Calculated properties

A nanosheet of Hf3S5Te (ε_biax = +3% in plane) was studied in GGA-PBE, where its mean distance to the nearest neighbour equals 2.616 Å, its height between the outermost atoms equals 3.223 Å, its shortest distance from S to its first shell of neighbours equals 2.575 Å and its longest distance from S to its first shell of neighbours equals 2.583 Å.
monoclinic CoNi3Si2 [No. 11] ((001)-plane biaxial strain: +3.6%, cell clamped out of plane) was studied in GGA-PBEsol, where its mean distance to the nearest neighbour equals 2.321 Å, its shortest distance from Si to its first shell of neighbours equals 2.284 Å and its longest distance from Si to its first shell of neighbours equals 2.881 Å.
Within GGA-PBEsol, triclinic Cs4H4Se3SO16 [No. 1] ([100]–[010] shear strain: +4.5%) is found to have a mean distance to the nearest neighbour of 1.619 Å, a shortest distance from S to its first shell of neighbours of 1.449 Å and a longest distance from S to its first shell of neighbours of 1.580 Å.
Within GGA-PBEsol, a sheet of SnO (+4% biaxial strain in its plane) is found to have a mean distance to the nearest neighbour of 2.266 Å, a height between the outermost atoms of 2.251 Å, a shortest distance from O to its first shell of neighbours of 2.266 Å and a longest distance from O to its first shell of neighbours of 2.266 Å.